{"compound": "fluorine-terminated silicon (100) in the 2×1 reconstruction (one F at each end of every dimer)", "system": "one impact of a neutral 25 eV Ar atom, incident along the normal, on a line that passes 1.31 Å from Si 2.5 Å below the top and 0.63 Å from Si 3.9 Å below the top, slab at 0 K", "method": "r2SCAN molecular dynamics", "remark": "not checked against measurements; one trajectory, not a mean", "relaxed depth of the Ar that stays (below the host's highest atom, negative above it) [Å]": 3.4, "distance from the Ar that stays to the nearest Si atom (after relaxing) [Å]": 2.86, "number of the slab's bonds left broken (between the atoms that remain, after relaxing)": 3, "number of new bonds in the slab (between the atoms that remain, after relaxing)": 2}